Simulation summary

the first intermediate in the aqueous cleavage of the Si-Sb bond of SiF3-SbH2 (a cluster model of antimony-doped silicon) by HF, 3 further explicit waters, etchant at 1 mol/L, associative path; at this point: adduct | B3LYP-D4/C-PCM | Si(central)–Sb(leaving) bond length: 2.596 angstrom